Calculated properties

| Compound | Space group | Theory | Remark | Formation energy [eV/atom] |
|---|---|---|---|---|
| BaWP3 | C2/m | DFT (PBEsol) | - | -0.40 |
| Sc2S2Se | Immm | PET-OMat-S+D3(BJ) (machine-learned potential) | - | -1.93 |
| MgGa2Se4 | P-42m | SOGGA | - | -0.70 |
| La2GaCu3O6 | C2/m | r2SCAN meta-GGA | - | -2.11 |
| Na2Li2TiO4 | C2/m | DFT-LDA | - | -2.59 |
| Cu2ZnCl4 | P-42m | DFT-LDA | - | -0.88 |
| Ba2Sr2AsSbBr2 | P2/m | r2SCAN meta-GGA | - | -1.83 |
| Cs2PbSe2O8 | R-3m | DFT-LDA | doubtful: it includes the strain energy of another functional's geometry | -1.43 |
| Mg2CdZnSe4 | Cm | DFT (PBEsol) | - | -0.90 |
| LaMgZn2 | Amm2 | r2SCAN meta-GGA | - | -0.22 |
| HfVGa | Imma | PET-MAD-S 1.6 (machine-learned potential) | - | -0.35 |
| MgCdS2 | I4_1/amd | MS2 | doubtful: it includes the strain energy of another functional's geometry | -1.04 |
| Sb4Si3GeS4 | I-42m | r2SCAN+rVV10 | - | 0.21 |
| BeCdGe2Bi4 | I-4 | DFT (PBEsol) | - | 0.25 |
| Zn5Se2S2Te | Imm2 | r2SCAN meta-GGA | - | -0.82 |
| Ca3Ag2Ga | Cmmm | WC | - | -0.39 |
| Y2VAu3 | R-3m | HSE06 hybrid DFT | - | -0.56 |
| KPN2 | Fd-3m | GAM | - | -0.37 |
| Sc2SbSe | R-3m | SOGGA | - | -1.31 |
| ZrTaS4 | Cm | r2SCAN meta-GGA | doubtful: it includes the strain energy of another functional's geometry | -1.36 |
| ZrAuIn | F-43m | r2SCAN meta-GGA | - | -0.62 |
| CaMgBi | I4/mmm | HSE06 hybrid DFT | - | -0.69 |
| Zr4As3PTe2Se2 | P1 | HSE06 hybrid DFT | - | -1.14 |
| Ta2NbWRu2 | Cmmm | MACE-MPA-0 (machine-learned potential) | - | -0.28 |
| TiW | Fd-3m | PET-OMAD-S (machine-learned potential) | - | -0.06 |
| Ti2PtAu | Cmmm | DFT (PBEsol) | - | -0.66 |
| In5P4Sb | I-4 | r2SCAN meta-GGA | - | -0.33 |
| KNCO | R3m | r2SCAN meta-GGA | - | -1.11 |
| NbV2Pd3 | P4/mmm | DFT (PBEsol) | - | -0.25 |
| Ta3NbSe8 | R-3m | rVV10 | - | -0.72 |
| Na3Sr2CaAsSb2 | Amm2 | r2SCAN+SOC | - | -1.02 |
| Mg4HgSeTe4 | Imm2 | vdW-DF-cx | - | -0.76 |